Calculated properties

Q: What does DFT (PBE) give for hexagonal gallium(III) phosphide (+2% biaxial strain in the (0001) plane) (remark: doubtful)?
A: The static dielectric constant is 13.0.
In experiments on unstrained GaP (zincblende, F-43m), the static permittivity is 11.1 (298 K).

Task: estimate the DFT (r2SCAN) result for B3 aluminium phosphide (+1.6% uniaxial strain along [110]).
Answer: static dielectric constant 9.5
Measurements on unstrained AlP (F-43m) find a static permittivity of 9.8 (300 K).